First-principles data

When an Ir dopant on a Mg site (Ir_{Mg}) in pyrite-type magnesium peroxide (1 in 8) is calculated with vdW-DF-cx, the net spin moment of the cell is 1 μB and the largest spin moment on one atom is 0.093 μB.
We ran r2SCAN+rVV10 on WTiV2O8 (Cmmm) and found that its density of states within about 0.4 eV of the Fermi level is 0.337 states/eV per atom, its spin polarisation near the Fermi level is 86.95 % and its largest spin moment on one atom is 1.441 μB.
We ran DFT-LDA on a (11-20) film of CdInSbSe (about 9 Å thick (on the ordered crystal's own axes), with Bi for the outermost Sb) and found that its ionization potential is 5.0 eV.
When HfTi3CrC5 (R3m) is calculated with r2SCAN meta-GGA (remark: doubtful: a missing or small moment may come from starting with too little spin, or none), the density of states within about 0.4 eV of the Fermi level is 0.362 states/eV per atom.
When the (101) face of SnCaS₂ (P4/nmm, no. 129) (7.6 Å film) is calculated with r2SCAN meta-GGA, the surface energy is 0.5 J/m2.
We ran r2SCAN meta-GGA on Nb14RuPt (Cmmm) and found that its density of states within about 0.4 eV of the Fermi level is 0.911 states/eV per atom.
We ran GGA-PBEsol on a neutral Ba vacancy (V_{Ba}) (site 2 of 2) in Ru₂Ba₃LiO₉ (P3̄m1, no. 164) (30-atom cell, from the pure elements) and found that its formation energy is 7.2 eV.
When the (001) face of ScSbO₄ (P2₁/c, no. 14) (13.2 Å film) is calculated with HISS, the calculated smallest direct gap is 4.787 eV.
When a Ga dopant on a Mg site (Ga_{Mg}) in Zn₄MgS₄Se (Imm2, no. 44) (1 in 5) is calculated with vdW-DF2 (remark: doubtful: the moment doesn't fit the electron count, so bands are partly filled on this k-mesh), the net spin moment of the cell is 0.882 μB and the largest spin moment on one atom is 0.225 μB.
When the (112̄0) face of VCrTlI₆ (P312, no. 149) (10.6 Å film) is calculated with GGA-PBEsol, the ionization potential is 5.1 eV.
We ran GGA-PBEsol on InCuCoNb (F4̄3m, no. 216) (remark: without LO-TO splitting) and found that its highest zone-center phonon is 202 cm-1.
We ran r2SCAN meta-GGA on Au₈NbTi (P4/m, no. 83) and found that its density of states within about 0.4 eV of the Fermi level is 0.528 states/eV per atom, its spin polarisation near the Fermi level is 41.01 %, its shear modulus (Hill average) is 40.90 GPa, its Young's modulus (Hill average) is 113.2 GPa, its largest spin moment on one atom is 0.812 μB and its energy of mixing from TiAu4 and NbAu4 in the I4/m structure is -6.624 meV/atom.
We ran rev-vdW-DF2 on a neutral Rh vacancy (V_{Rh}) (next to 7 Al and 1 Ti) in Al₅Rh₆Ti (Cmmm, no. 65) (36-atom cell) and found that its density of states within about 0.4 eV of the Fermi level is 0.388 states/eV per atom.
When RbCs₃Br₄F₄ (Amm2, no. 38) is calculated with r2SCAN+D4, the energy of mixing from RbBrF and CsBrF in the I4/mmm structure is 5.683 meV/atom.
When a sheet of RhPCl2 (P3m1) (2 layers) is calculated with vdW-DF2 (remark: doubtful), the electron affinity is 6.6 eV.
We ran GGA-PBEsol on a F dopant on an O site (F_{O}) (3-fold site) in barium zincate (Pnma, no. 62) (1 in 16) and found that its calculated widest gap near the Fermi level is 2.149 eV and its calculated gap between filled and empty levels is 0.000 eV.